- Lu4O4H3F (Pm): DFT (PBEsol) bulk modulus B0 133 GPa
- CuIn4AlTe8 (P-42m): mBEEF harmonic average of the effective mass of holes over crystal directions 0.324 m0